r²SCAN+rVV10 predicts that tetragonal Cs2MgBr4 in I4/mmm has an effective mass of electrons of 0.38 m_e.
r²SCAN+U predicts that monoclinic KCo2ScF8 in C2/m has an effective mass of electrons of 43.00 m_e.
r²SCAN+rVV10 predicts that triclinic Ag5CdCl12 in P-1 has an effective mass of electrons of 44.00 m_e.
DFT-r2SCAN gives orthorhombic BaCu2TiS4 in I222 an effective mass of electrons of 1.60 m_e.
DFT-r2SCAN predicts that monoclinic Rb2K2PdO4 in C2/m has an effective mass of electrons of 18.00 m_e.
r²SCAN+rVV10 predicts that Ca2(O2)Cl2 in C2/m has an effective mass of electrons of 1.30 m_e.
DFT-r2SCAN predicts that orthorhombic AgInF5 in Immm has an effective mass of electrons of 2.90 m_e.
r²SCAN+rVV10 gives monoclinic C15H13BrO3S in P2_1 an effective mass of electrons of 5.70 m_e.
r²SCAN+rVV10 gives cubic cesium tin tribromide in Pm-3m an effective mass of electrons of 0.27 m_e.
r²SCAN+rVV10 predicts that tetragonal Na2BaOTe in P4/mmm has an effective mass of electrons of 0.40 m_e.
r²SCAN+rVV10 gives monoclinic boric oxide in C2/m an effective mass of electrons of 1.40 m_e.
r²SCAN+U predicts that RbCr3O8 in C2/m has an effective mass of electrons of 5.20 m_e.
r²SCAN+rVV10 predicts that triclinic C26H18F8N4O8 in P-1 has an effective mass of electrons of 7.20 m_e.
DFT-r2SCAN predicts that Ba4HfTi3O12 in I4mm has an effective mass of electrons of 0.75 m_e.
r²SCAN+U gives VF3 in P21/c an effective mass of electrons of 14.00 m_e.
r²SCAN+rVV10 predicts that orthorhombic C7H7NO4 in Pna2_1 has an effective mass of electrons of 4.40 m_e.